Simulation summary

According to r2SCAN meta-GGA, GaInNi [F-43m] has a n(Ga 4s) per atom summed over filled states of 1.2, an occupied Ga 4s band centre relative to E_F of -6.38 eV, a n(Ga 4p) per atom summed over filled states of 2.2 and an occupied Ga 4p band centre relative to E_F of -3.38 eV.
At the r2SCAN meta-GGA level, Sc6P2S3 [C2/m] shows an average volume per atom of 19.2 Å³/atom.
According to r2SCAN meta-GGA, Y2RuCu [P4/mmm] has a worst-axis ρ_0λ of 12.3 ×10⁻¹⁶ Ω m².
At the r2SCAN meta-GGA level, Au2Pt4Pd [Cmmm] shows a D(E_F) of 1.15 per eV per atom.
At the r2SCAN meta-GGA level, NpLaK2O6 [Fm-3m] shows a main component V_zz of the EFG tensor at K of 0.00 ×10²¹ V/m², a main component V_zz of the EFG tensor at La of 0.00 ×10²¹ V/m², a main component V_zz of the EFG tensor at Np of 0.00 ×10²¹ V/m², a main component V_zz of the EFG tensor at O of 2.79 ×10²¹ V/m², a (V_xx − V_yy)/V_zz at the O site of 0.00 and a magnitude of the O quadrupole coupling constant of 1.72 MHz.
At the r²SCAN+U level, PdFeO4 [I4_1md] shows an imaginary part of the interband dielectric function at 3 eV of 10 and an imaginary part of the interband dielectric function at 5 eV of 8.0.
At the r2SCAN meta-GGA level, Ba10Sr6Ca [P-31m] shows a main component V_zz of the EFG tensor at Sr of -2.06 ×10²¹ V/m², a (V_xx − V_yy)/V_zz at the Sr site of 0.64, a magnitude of the Sr quadrupole coupling constant of 15.2 MHz, a highest nuclear quadrupole resonance frequency of strontium of 2.44 MHz, a main component V_zz of the EFG tensor at Ca of -1.21 ×10²¹ V/m² and a (V_xx − V_yy)/V_zz at the Ca site of 0.99.
At the r2SCAN meta-GGA level, In8ZnLa2 [P4/mmm] shows a main component V_zz of the EFG tensor at Zn of -0.54 ×10²¹ V/m², a (V_xx − V_yy)/V_zz at the Zn site of 0.00, a magnitude of the Zn quadrupole coupling constant of 1.59 MHz and a highest nuclear quadrupole resonance frequency of zinc of 0.476 MHz.